## AsGaIn≡As• near Al2O3 on As-terminated In0.5Ga0.5As(001), 1.4 Å into the In0.5Ga0.5As from interface 2, the lower As-terminated (001) face of In0.5Ga0.5As against Al2O3, total charge 0, reaction: among the atoms of As• + HF, a step that breaks As-H and forms As-H
hybrid DFT (HSE06) results
remark: one path at one site in one model; the dangling bond's spin starts on another atom; the products have a lower arrangement; not checked against measurements
FS energy referenced to the separated reactants, neutral dangling bond and gas-phase HF: -1.32 eV